Relaxed structures from a DFT study of these cases:
- an O vacancy with added H near the interface of orthorhombic Hf0.5Zr0.5O2(100) on amorphous Al2O3
- an O vacancy near the interface of orthorhombic Hf0.5Zr0.5O2(100) on amorphous Al2O3

They can include metastable forms and reference structures, such as a clean host or a free molecule. Learned potentials proposed many of the starting structures, and made any amorphous part.

A periodic cell (Al54HHf25O180Zr25, charge +3), relaxed in HSE06:
285
Lattice="11.3069 0 0 0.0483 11.343 0 0 0 24.4208" pbc="T T T"
O 6.226 1.577 0.128
O 7.106 3.962 0.109
O 3.629 8.174 0.111
O 7.516 8.686 0.1
O 4.496 10.755 0.096
O 1.395 3.4 0.177
O 4.698 4.482 0.239
O 8.632 6.115 0.168
O 8.937 2.186 0.45
O 10.067 10.093 0.372
O 11.138 6.469 0.514
O 1.814 11.004 0.515
Zr 6.409 11.088 0.946
Zr 4.143 6.376 1.044
Zr 1.902 1.644 1.141
Zr 8.868 4.269 1.143
Zr 11.085 8.334 1.21
Hf 1.07 5.068 1.409
Hf 9.853 0.627 1.539
Hf 5.535 3.031 1.469
Hf 7.54 7.22 1.492
Hf 3.232 9.727 1.452
O 3.77 1.815 1.824
O 8.15 10.956 1.971
O 10.637 4.047 2.083
O 1.516 8.612 2.068
O 5.908 6.209 2.245
O 9.435 7.933 2.414
O 0.392 1.151 2.493
O 2.78 5.651 2.52
O 5.062 10.218 2.474
O 7.291 3.417 2.595
O 6.038 1.215 2.732
O 3.831 8.004 2.729
O 1.611 3.401 2.789
O 8.348 5.675 2.789
O 10.544 10.294 2.845
O 0.36 6.406 3.103
O 7.082 8.557 3.1
O 2.624 10.953 3.113
O 9.369 1.776 3.207
O 4.864 3.96 3.219
Zr 4.316 0.64 3.708
Zr 8.777 9.67 3.679
Zr 11.12 2.902 3.766
Zr 6.571 5.129 3.844
Zr 2.083 7.43 3.765
Hf 7.532 1.851 4.08
Hf 3.053 4.09 4.101
Hf 9.859 6.378 4.056
Hf 5.301 8.65 4.061
Hf 0.776 10.908 4.074
O 3.166 2.029 4.642
O 0.92 8.873 4.645
O 7.702 11.117 4.642
O 9.988 4.349 4.68
O 5.434 6.618 4.72
O 0.124 1.289 5.128
O 2.391 5.829 5.123
O 9.187 8.11 5.083
O 4.665 10.391 5.116
O 6.904 3.548 5.215
O 5.793 1.3 5.418
O 1.28 3.554 5.4
O 8.068 5.841 5.381
O 3.525 8.124 5.364
O 10.33 10.387 5.414
O 8.82 2.053 5.831
O 11.099 6.591 5.804
O 6.592 8.867 5.809
O 2.061 11.103 5.824
O 4.315 4.297 5.858
Zr 1.922 1.794 6.372
Zr 8.706 4.093 6.395
Zr 4.2 6.362 6.378
Zr 10.966 8.645 6.35
Zr 6.481 10.89 6.362
Hf 9.948 0.63 6.693
Hf 0.916 5.15 6.689
Hf 7.721 7.424 6.692
Hf 3.228 9.7 6.691
Hf 5.469 2.883 6.76
O 3.743 1.729 7.317
O 10.533 4.007 7.321
O 6.045 6.287 7.281
O 1.491 8.61 7.281
O 8.268 10.871 7.327
O 0.411 1.13 7.74
O 2.68 5.674 7.707
O 7.241 3.418 7.813
O 9.477 7.975 7.762
O 5.006 10.216 7.8
O 1.57 3.388 8.035
O 8.404 5.686 7.994
O 3.86 7.962 7.971
O 10.611 10.212 7.994
O 6.072 1.189 8.156
O 0.325 6.313 8.439
O 9.363 1.776 8.507
O 4.877 4.038 8.49
O 7.135 8.558 8.478
O 2.646 10.827 8.478
Zr 2.048 7.426 8.933
Zr 4.301 0.575 9.018
Zr 11.061 2.88 9.02
Zr 6.592 5.17 9.006
Zr 8.832 9.736 9.016
Hf 3.044 4.072 9.29
Hf 9.82 6.429 9.318
Hf 5.33 8.616 9.344
Hf 0.761 10.87 9.258
Hf 7.578 1.858 9.462
O 5.373 6.6 9.844
O 0.886 8.855 9.921
O 3.289 2.043 9.96
O 10.098 4.405 10.043
O 7.689 11.153 10.009
O 2.377 5.783 10.221
O 0.168 1.24 10.328
O 6.939 3.597 10.434
O 9.187 8.15 10.428
O 8.064 5.846 10.558
O 3.447 8.093 10.569
O 4.684 10.361 10.586
O 10.252 10.473 10.607
O 1.332 3.508 10.684
O 5.85 1.318 11.031
O 11.058 6.693 11.131
O 6.61 8.876 11.107
O 2.024 10.988 11.081
O 8.924 2.068 11.168
O 4.309 4.357 11.176
Zr 1.899 1.642 11.478
Zr 4.087 6.377 11.572
Zr 10.958 8.788 11.599
Zr 8.687 4.138 11.667
Hf 0.812 5.179 11.73
Zr 6.585 10.798 11.711
Hf 3.167 9.578 11.936
Hf 7.803 7.355 11.963
Hf 5.317 2.957 12.106
Hf 10.082 0.68 12.178
O 5.897 6.632 12.397
O 3.502 1.997 12.694
O 10.616 4.181 12.679
O 2.352 5.943 12.729
O 1.461 8.543 12.725
O 8.38 10.799 12.829
O 0.488 1.68 12.936
O 7.122 3.216 12.98
O 8.315 5.651 13.129
O 9.576 8.064 13.131
O 11.071 10.357 13.076
O 3.935 7.911 13.301
O 5.469 11.042 13.601
O 7.207 8.373 13.717
O 2.77 10.571 13.666
O 9.554 2.009 13.857
Al 11.07 3.026 13.989
Al 2.141 7.173 14.049
Al 5.624 7.568 13.985
Al 8.659 9.452 14.091
Al 1.163 9.901 14.135
Al 3.014 2.72 14.24
O 4.469 3.703 14.202
O 1.529 3.655 14.328
Al 8.021 2.649 14.351
O 0.354 6.37 14.497
Al 10.175 7.294 14.73
Al 7.722 5.604 14.802
O 5.967 5.956 14.83
Al 3.86 11.178 14.905
Al 6.449 0.007 15.016
Al 4.475 5.097 15.247
O 1.651 8.471 15.217
O 2.801 1.347 15.303
O 7.16 1.553 15.321
O 2.851 5.909 15.298
O 8.134 4.018 15.447
O 10.099 8.981 15.366
O 7.819 10.298 15.42
Al 1.007 4.987 15.474
O 10.81 3.909 15.627
O 5.356 8.281 15.648
O 0.772 10.925 15.606
O 8.893 6.582 15.718
H 4.611 8.901 15.825
O 5.113 0.238 16.089
O 3.406 9.989 16.288
Al 1.661 0.76 16.543
Al 11.05 9.873 16.571
Al 9.405 3.882 16.724
Al 2.326 8.701 16.852
O 4.421 4.838 16.99
Al 7.358 1.859 17.069
Al 8.281 10.173 17.112
O 1.269 5.244 17.249
Al 6.175 8.017 17.23
O 9.104 2.207 17.277
O 6.701 6.329 17.468
O 7.888 8.52 17.5
O 9.887 10.798 17.475
Al 2.989 5.726 17.558
Al 4.4 10.963 17.584
O 0.498 1.396 17.705
O 6.469 3.138 17.675
Al 8.621 6.8 17.733
O 3.185 7.455 17.726
O 7.327 0.208 17.755
O 0.838 9.164 17.763
O 2.763 0.485 17.892
Al 5.96 4.74 17.908
O 9.091 5.027 18.01
O 5.348 9.393 17.964
O 10.4 7.158 18.226
Al 10.135 1.11 18.288
Al 0.271 5.865 18.606
O 5.078 0.29 19.074
Al 1.646 1.091 19.192
O 3.182 5.393 19.347
Al 0.112 8.353 19.284
Al 6.92 0.138 19.476
O 1.29 7.025 19.459
O 1.732 2.863 19.718
O 5.91 4.852 19.665
O 8.047 6.747 19.725
Al 5.073 9.222 19.689
O 10.265 2.163 19.763
O 10.924 4.775 19.817
Al 3.11 7.274 19.819
O 5.091 7.465 19.825
O 8.88 0.216 19.917
O 3.298 9.203 19.892
O 0.534 11.184 19.927
Al 9.107 5.123 20.009
O 9.875 8.884 20.128
O 8.158 3.706 20.338
Al 3.103 3.901 20.266
Al 6.36 6.386 20.332
O 6.876 1.637 20.374
O 4.483 2.831 20.383
Al 0.15 3.23 20.424
O 6.499 10.041 20.375
O 2.753 0.56 20.532
Al 4.435 1.082 20.494
Al 8.667 1.998 20.63
Al 6.321 3.354 20.58
Al 10.286 10.575 20.652
Al 2.095 10.245 20.761
O 0.86 8.957 20.962
Al 8.948 7.688 21.159
O 9.351 5.99 21.602
O 3.076 7.181 21.801
O 2.534 4.311 21.941
O 5.006 0.291 21.987
O 7.764 8.683 22.038
O 0.261 2.774 22.127
O 6.421 6.219 22.073
Al 6.334 10.312 22.127
O 8.791 2.056 22.396
O 6.292 3.485 22.356
O 0.494 6.387 22.442
Al 0.288 8.141 22.411
O 2.796 10.103 22.433
O 10.313 10.57 22.398
O 5.314 8.886 22.518
Al 2.145 5.92 22.645
Al 3.616 8.565 22.81
Al 1.827 2.999 22.935
O 9.888 8 22.91
Al 3.643 0.144 23.134
Al 6.599 7.759 23.093
Al 10.088 6.014 23.312
O 2.753 1.614 23.414
Al 10.222 2.486 23.409
Al 6.07 4.962 23.433
Al 8.845 9.575 23.406
O 7.445 10.872 23.396
Al 7.388 2.465 23.48
O 10.058 4.232 23.799
O 0.817 8.961 23.841
Al 0.24 10.695 23.82
O 11.137 1.111 24.248
O 5.929 6.674 24.331
O 2.425 5.83 24.373

A periodic cell (Al54HHf25O180Zr25, charge +2, net moment 1 μB), relaxed in HSE06:
285
Lattice="11.3069 0 0 0.0483 11.343 0 0 0 24.4208" pbc="T T T"
O 6.204 1.583 0.104
O 7.101 3.96 0.082
O 3.61 8.169 0.109
O 7.509 8.684 0.102
O 4.482 10.76 0.087
O 1.382 3.39 0.183
O 4.692 4.487 0.228
O 8.62 6.103 0.167
O 10.061 10.077 0.375
O 8.938 2.175 0.456
O 11.126 6.461 0.519
O 1.803 10.988 0.513
Zr 6.404 11.095 0.941
Zr 4.138 6.375 1.046
Zr 1.905 1.631 1.136
Zr 8.86 4.252 1.144
Zr 11.089 8.324 1.22
Hf 1.066 5.064 1.414
Hf 9.855 0.615 1.534
Hf 5.532 3.033 1.456
Hf 7.539 7.212 1.491
Hf 3.235 9.725 1.452
O 3.772 1.817 1.81
O 8.15 10.952 1.961
O 10.638 4.043 2.075
O 1.524 8.607 2.071
O 5.912 6.193 2.236
O 9.439 7.922 2.414
O 0.4 1.14 2.484
O 2.786 5.644 2.521
O 5.072 10.213 2.461
O 7.296 3.411 2.567
O 6.047 1.211 2.701
O 3.842 8.002 2.73
O 1.614 3.399 2.787
O 8.354 5.669 2.787
O 10.552 10.282 2.847
O 0.372 6.408 3.099
O 7.092 8.55 3.094
O 2.636 10.952 3.105
O 9.384 1.776 3.192
O 4.872 3.951 3.209
Zr 4.335 0.635 3.705
Zr 8.786 9.657 3.682
Zr 11.134 2.89 3.76
Zr 6.577 5.128 3.843
Zr 2.102 7.423 3.772
Hf 7.547 1.845 4.055
Hf 3.063 4.084 4.098
Hf 9.871 6.373 4.054
Hf 5.318 8.647 4.069
Hf 0.793 10.894 4.074
O 3.18 2.024 4.625
O 7.728 11.119 4.623
O 10.009 4.345 4.659
O 5.446 6.615 4.707
O 0.956 8.863 4.652
O 0.149 1.28 5.113
O 2.408 5.826 5.123
O 9.214 8.105 5.082
O 4.686 10.388 5.105
O 6.933 3.537 5.179
O 5.803 1.297 5.362
O 1.305 3.549 5.402
O 8.089 5.835 5.37
O 3.555 8.117 5.382
O 10.374 10.37 5.417
O 8.849 2.042 5.805
O 4.343 4.305 5.833
O 11.122 6.58 5.805
O 6.626 8.863 5.791
O 2.088 11.092 5.82
Zr 1.94 1.783 6.374
Zr 8.747 4.087 6.373
Zr 4.227 6.357 6.389
Zr 11.006 8.632 6.369
Zr 6.512 10.898 6.355
Hf 9.979 0.62 6.685
Hf 5.493 2.877 6.714
Hf 0.954 5.149 6.696
Hf 7.761 7.428 6.688
Hf 3.246 9.694 6.713
O 3.771 1.745 7.289
O 10.567 4.006 7.295
O 6.077 6.285 7.259
O 1.524 8.583 7.307
O 8.322 10.829 7.293
O 0.444 1.119 7.721
O 7.264 3.417 7.747
O 2.719 5.66 7.709
O 9.525 7.96 7.761
O 5.039 10.205 7.766
O 6.139 1.159 8.018
O 1.583 3.391 8.04
O 8.454 5.684 7.977
O 3.88 7.951 8.014
O 10.662 10.202 8.007
O 7.18 8.54 8.449
O 9.403 1.779 8.457
O 4.909 4.003 8.473
O 0.375 6.301 8.46
O 2.683 10.826 8.481
Zr 4.377 0.596 8.993
Zr 11.07 2.891 9.018
Zr 6.659 5.143 8.973
Zr 2.093 7.391 8.988
Zr 8.875 9.711 9.022
Hf 3.081 4.004 9.288
Hf 9.872 6.395 9.342
Hf 5.38 8.602 9.344
Hf 0.816 10.852 9.266
Hf 7.608 1.865 9.378
O 5.423 6.542 9.824
O 3.199 1.992 9.904
O 7.732 11.164 9.927
O 10.029 4.377 9.976
O 0.98 8.846 9.956
O 2.474 5.727 10.239
O 0.189 1.229 10.287
O 7.062 3.598 10.331
O 9.296 8.122 10.431
O 4.731 10.352 10.435
O 8.06 5.894 10.555
O 10.329 10.443 10.605
O 5.771 1.351 10.701
O 1.313 3.557 10.736
O 3.565 8.065 10.691
O 6.708 8.875 11.024
O 8.911 2.036 11.14
O 4.396 4.177 11.21
O 11.193 6.645 11.195
O 2.102 10.996 11.187
Zr 1.86 1.656 11.469
Zr 4.201 6.178 11.488
Zr 8.652 4.151 11.642
Zr 11.05 8.777 11.63
Zr 6.569 10.861 11.613
Hf 0.92 5.158 11.947
Hf 7.835 7.422 11.953
Hf 3.344 9.607 11.954
Hf 10.034 0.647 12.145
Hf 5.332 2.664 12.215
O 5.797 6.821 12.452
O 10.525 4.197 12.637
O 3.413 1.962 12.729
O 2.544 6.133 12.747
O 8.457 10.726 12.678
O 1.549 8.632 12.845
O 0.417 1.685 12.912
O 7.107 3.281 12.958
O 8.254 5.702 13.102
O 9.608 8.084 13.107
O 11.096 10.361 13.098
O 5.976 0.706 13.211
O 7.262 8.421 13.721
O 3.926 8.313 13.756
O 9.471 1.993 13.866
Al 10.994 3.025 13.919
O 1.448 3.923 13.939
Al 8.67 9.539 14.046
O 2.877 10.613 13.981
Al 2.175 7.27 14.098
Al 5.684 7.64 14.063
H 2.86 0.22 14.235
Al 2.898 2.862 14.173
O 4.412 3.739 14.195
Al 1.132 9.912 14.211
Al 7.945 2.663 14.358
O 0.344 6.414 14.418
Al 10.156 7.343 14.701
Al 7.72 5.629 14.781
O 5.96 5.982 14.847
Al 6.361 0.248 14.869
Al 4.464 5.114 15.248
Al 4.132 9.63 15.167
O 2.372 1.751 15.313
O 2.81 5.899 15.322
O 1.598 8.465 15.335
O 7.791 10.522 15.271
O 8.166 4.054 15.42
Al 0.995 5.031 15.399
O 10.053 9.03 15.356
O 6.976 1.75 15.453
O 10.864 3.879 15.578
O 5.421 8.433 15.63
O 8.905 6.594 15.699
O 0.738 10.934 15.652
O 5.009 11.133 15.757
Al 1.6 0.858 16.528
O 3.216 9.843 16.648
Al 10.985 9.914 16.601
Al 9.435 3.905 16.685
O 4.416 4.854 16.994
Al 8.201 10.265 16.974
Al 2.154 8.58 17.051
Al 7.347 1.955 17.152
O 1.202 5.249 17.216
Al 6.175 8.105 17.167
O 9.097 2.254 17.285
O 7.899 8.59 17.391
O 9.798 10.854 17.436
O 6.68 6.4 17.475
Al 4.334 10.973 17.519
Al 2.94 5.647 17.579
O 7.265 0.266 17.718
Al 8.587 6.833 17.704
O 2.778 0.643 17.829
O 0.435 1.363 17.763
O 6.464 3.207 17.813
O 3.11 7.36 17.821
O 0.677 9.151 17.845
Al 5.938 4.815 17.935
O 9.068 5.042 17.974
O 5.371 9.42 17.996
Al 10.075 1.113 18.304
O 10.339 7.139 18.263
Al 0.215 5.842 18.601
O 5.05 0.336 18.993
Al 1.631 1.083 19.173
Al 11.331 8.316 19.34
Al 6.867 0.123 19.438
O 3.111 5.336 19.363
O 1.218 6.995 19.487
O 1.687 2.839 19.747
O 5.852 4.894 19.692
O 8.003 6.762 19.727
Al 5.012 9.201 19.679
O 10.21 2.147 19.79
O 10.875 4.745 19.806
Al 3.059 7.236 19.821
O 8.835 0.207 19.901
O 5.022 7.457 19.875
O 3.232 9.182 19.878
Al 9.065 5.124 19.99
O 0.515 11.177 19.968
O 9.813 8.888 20.154
O 8.114 3.706 20.318
Al 3.059 3.862 20.289
O 6.832 1.623 20.361
O 4.453 2.819 20.375
Al 0.104 3.208 20.432
Al 6.323 6.415 20.354
O 6.423 10.053 20.371
O 2.746 0.527 20.493
Al 4.419 1.068 20.453
Al 6.278 3.358 20.536
Al 8.613 1.993 20.629
Al 10.245 10.579 20.658
Al 2.046 10.232 20.754
O 0.811 8.935 20.978
Al 8.903 7.682 21.17
O 9.322 5.982 21.591
O 3.032 7.168 21.811
O 4.976 0.295 21.97
O 2.506 4.291 21.96
O 7.729 8.697 22.037
O 0.223 2.76 22.135
O 6.417 6.238 22.09
Al 6.301 10.314 22.122
O 6.257 3.5 22.326
O 8.75 2.053 22.394
Al 0.258 8.113 22.422
O 2.764 10.097 22.425
O 10.272 10.568 22.406
O 0.463 6.359 22.452
O 5.282 8.89 22.531
Al 2.118 5.901 22.657
Al 3.582 8.557 22.807
Al 1.788 2.981 22.94
O 9.855 7.987 22.908
Al 3.623 0.136 23.119
Al 6.575 7.776 23.106
Al 10.059 5.997 23.31
O 2.723 1.599 23.404
Al 7.337 2.476 23.443
Al 10.187 2.468 23.413
Al 6.058 4.969 23.422
Al 8.827 9.576 23.406
O 7.418 10.869 23.393
O 10.035 4.219 23.791
O 0.799 8.944 23.838
Al 0.226 10.68 23.817
O 11.125 1.095 24.237
O 5.916 6.683 24.338
O 2.413 5.826 24.381

A periodic cell (Al54HHf25O180Zr25, net moment 1 μB), relaxed in HSE06:
285
Lattice="11.3069 0 0 0.0483 11.343 0 0 0 24.4208" pbc="T T T"
O 6.207 1.594 0.105
O 7.106 3.968 0.078
O 3.615 8.172 0.117
O 7.532 8.67 0.1
O 4.479 10.771 0.095
O 1.383 3.393 0.175
O 4.696 4.492 0.23
O 8.628 6.105 0.173
O 10.07 10.071 0.386
O 8.946 2.184 0.467
O 11.133 6.458 0.515
O 1.805 10.992 0.51
Zr 6.404 11.112 0.951
Zr 1.907 1.638 1.138
Zr 4.144 6.383 1.055
Zr 8.864 4.257 1.154
Zr 11.096 8.313 1.226
Hf 1.074 5.067 1.42
Hf 9.859 0.62 1.546
Hf 5.536 3.045 1.466
Hf 7.55 7.218 1.504
Hf 3.241 9.732 1.461
O 3.774 1.832 1.802
O 8.149 10.961 1.957
O 10.644 4.048 2.071
O 1.529 8.615 2.071
O 5.92 6.199 2.239
O 9.445 7.931 2.42
O 0.405 1.151 2.484
O 2.791 5.654 2.523
O 5.079 10.223 2.462
O 7.3 3.422 2.57
O 6.047 1.225 2.705
O 3.847 8.013 2.736
O 1.618 3.413 2.789
O 8.359 5.678 2.797
O 10.545 10.304 2.864
O 0.373 6.421 3.094
O 7.096 8.558 3.099
O 2.639 10.965 3.102
O 9.386 1.787 3.195
O 4.874 3.964 3.21
Zr 4.338 0.646 3.721
Zr 8.79 9.665 3.707
Zr 11.138 2.902 3.776
Zr 2.104 7.438 3.787
Zr 6.582 5.141 3.862
Hf 7.552 1.856 4.073
Hf 3.067 4.097 4.114
Hf 9.878 6.38 4.077
Hf 5.324 8.658 4.086
Hf 0.795 10.907 4.092
O 3.183 2.038 4.62
O 0.95 8.873 4.648
O 7.729 11.13 4.624
O 10.007 4.352 4.659
O 5.45 6.628 4.708
O 0.145 1.294 5.113
O 2.409 5.839 5.125
O 9.215 8.115 5.089
O 4.69 10.401 5.103
O 6.934 3.55 5.182
O 5.807 1.311 5.365
O 1.312 3.559 5.407
O 8.094 5.847 5.385
O 3.556 8.133 5.378
O 10.378 10.38 5.433
O 8.842 2.05 5.812
O 4.349 4.319 5.834
O 11.127 6.588 5.806
O 6.627 8.871 5.803
O 2.094 11.108 5.812
Zr 1.945 1.798 6.399
Zr 8.737 4.098 6.41
Zr 4.226 6.376 6.407
Zr 11.001 8.642 6.398
Zr 6.505 10.916 6.382
Hf 9.969 0.63 6.712
Hf 5.494 2.89 6.74
Hf 0.956 5.154 6.724
Hf 7.758 7.436 6.723
Hf 3.249 9.712 6.731
O 3.777 1.745 7.282
O 10.567 4.003 7.291
O 6.073 6.292 7.267
O 1.524 8.604 7.298
O 8.31 10.839 7.303
O 0.442 1.133 7.71
O 2.725 5.682 7.71
O 7.258 3.433 7.756
O 9.523 7.97 7.767
O 5.04 10.224 7.762
O 6.143 1.168 8.021
O 1.593 3.412 8.05
O 8.442 5.694 7.993
O 3.888 7.97 7.996
O 10.644 10.222 8.023
O 0.369 6.311 8.45
O 9.391 1.772 8.475
O 4.9 4.005 8.48
O 7.178 8.544 8.483
O 2.674 10.839 8.472
Zr 4.387 0.607 9.025
Zr 11.089 2.882 9.037
Zr 6.633 5.153 9.015
Zr 2.109 7.396 9.001
Zr 8.857 9.742 9.075
Hf 0.817 10.842 9.282
Hf 7.599 1.827 9.438
Hf 3.094 4.027 9.358
Hf 9.874 6.409 9.362
Hf 5.378 8.597 9.38
O 5.398 6.553 9.835
O 3.182 1.99 9.908
O 0.944 8.832 9.932
O 10.054 4.378 9.975
O 7.681 11.137 9.974
O 2.432 5.753 10.245
O 0.2 1.223 10.268
O 7.034 3.587 10.349
O 9.267 8.141 10.433
O 4.689 10.343 10.416
O 8.072 5.882 10.556
O 3.533 8.063 10.63
O 10.316 10.449 10.633
O 5.715 1.368 10.691
O 1.302 3.521 10.719
O 6.632 8.855 11.126
O 8.899 2.014 11.161
O 4.342 4.254 11.206
O 11.127 6.635 11.187
O 2.081 10.966 11.168
Zr 1.853 1.619 11.499
Zr 4.151 6.294 11.603
Zr 8.645 4.154 11.656
Zr 11.057 8.776 11.658
Zr 6.445 10.858 11.744
Hf 0.85 5.106 11.905
Hf 7.855 7.401 11.97
Hf 3.346 9.603 11.972
Hf 9.996 0.606 12.208
Hf 5.335 2.741 12.208
O 5.946 6.654 12.407
O 10.489 4.141 12.627
O 3.393 1.997 12.727
O 2.428 5.989 12.737
O 1.539 8.553 12.787
O 8.457 10.688 12.75
O 0.398 1.657 12.925
O 7.114 3.403 12.964
O 8.375 5.707 13.114
O 9.647 8.1 13.127
O 11.182 10.364 13.102
O 6.047 0.997 13.196
O 3.953 7.841 13.367
H 5.641 10.116 13.699
O 7.334 8.234 13.83
O 9.445 1.981 13.88
Al 10.981 3.003 13.927
O 1.389 3.912 13.887
O 3.024 10.391 13.881
Al 2.189 7.207 14.039
Al 5.667 7.579 13.993
Al 8.64 9.483 14.096
Al 2.879 2.886 14.17
O 4.413 3.756 14.15
Al 1.291 9.921 14.176
Al 7.903 2.663 14.34
O 0.341 6.4 14.457
Al 10.176 7.341 14.719
Al 6.354 0.213 14.77
Al 7.735 5.651 14.752
O 5.968 5.971 14.861
Al 4.237 9.902 15.126
Al 4.476 5.093 15.242
O 2.806 5.838 15.339
O 1.682 8.437 15.283
O 7.781 10.494 15.298
O 8.125 4.062 15.415
Al 0.989 4.988 15.389
O 10.058 9.027 15.391
O 7.026 1.695 15.452
O 2.297 2.107 15.532
O 5.263 8.435 15.527
O 10.832 3.877 15.576
O 0.829 10.953 15.627
O 8.929 6.573 15.726
O 5.072 11.311 15.874
Al 1.656 0.908 16.52
O 3.251 9.925 16.608
Al 11.035 9.949 16.562
Al 9.398 3.931 16.663
O 4.434 4.846 16.991
Al 2.225 8.616 16.977
Al 8.22 10.269 16.98
Al 7.341 1.933 17.139
Al 6.134 8.118 17.05
O 1.19 5.24 17.214
O 9.096 2.276 17.277
O 7.872 8.588 17.348
O 9.832 10.863 17.437
Al 2.937 5.65 17.517
O 6.655 6.425 17.456
Al 4.352 11.022 17.535
Al 8.571 6.845 17.669
O 7.317 0.265 17.772
O 0.461 1.351 17.765
O 6.474 3.194 17.824
O 3.115 7.367 17.796
O 0.718 9.141 17.798
O 2.801 0.671 17.86
Al 5.956 4.815 17.915
O 9.017 5.047 17.979
O 5.374 9.412 17.955
Al 10.101 1.149 18.24
O 10.333 7.132 18.265
Al 0.223 5.842 18.591
O 5.068 0.306 19.032
Al 1.641 1.078 19.18
O 3.109 5.336 19.331
Al 0.042 8.323 19.303
Al 6.896 0.106 19.477
O 1.221 6.993 19.483
Al 5.015 9.201 19.636
O 5.869 4.9 19.679
O 7.993 6.777 19.728
O 10.2 2.109 19.778
O 1.679 2.833 19.757
O 10.864 4.728 19.779
Al 3.062 7.235 19.783
O 5.007 7.46 19.88
O 3.236 9.188 19.86
O 8.795 0.171 20.002
Al 9.053 5.125 19.961
O 0.53 11.169 19.983
O 9.833 8.887 20.144
O 8.125 3.693 20.324
Al 3.054 3.869 20.267
Al 6.317 6.427 20.343
O 6.819 1.623 20.383
O 4.451 2.825 20.37
Al 0.085 3.193 20.416
O 6.418 10.024 20.378
O 2.756 0.53 20.514
Al 4.432 1.072 20.467
Al 6.283 3.363 20.522
Al 8.606 1.97 20.639
Al 10.252 10.575 20.666
Al 2.057 10.226 20.753
O 0.825 8.928 20.974
Al 8.91 7.681 21.15
O 9.33 5.981 21.574
O 3.039 7.166 21.814
O 4.985 0.293 21.984
O 2.507 4.291 21.951
O 7.745 8.694 22.038
O 0.211 2.76 22.128
O 6.417 6.241 22.084
Al 6.304 10.303 22.126
O 6.253 3.51 22.32
O 8.746 2.056 22.405
Al 0.268 8.111 22.416
O 2.778 10.086 22.425
O 10.287 10.554 22.416
O 0.47 6.354 22.451
O 5.296 8.885 22.56
Al 2.126 5.9 22.655
Al 3.594 8.547 22.81
Al 1.782 2.979 22.928
O 9.866 7.978 22.905
Al 3.621 0.133 23.119
Al 6.593 7.771 23.11
Al 10.061 5.998 23.301
O 2.719 1.598 23.396
Al 7.329 2.49 23.438
Al 10.183 2.471 23.421
Al 6.057 4.977 23.421
Al 8.837 9.569 23.41
O 7.419 10.86 23.401
O 10.032 4.223 23.788
O 0.804 8.937 23.84
Al 0.231 10.674 23.826
O 11.122 1.093 24.238
O 5.921 6.681 24.338
O 2.421 5.827 24.381
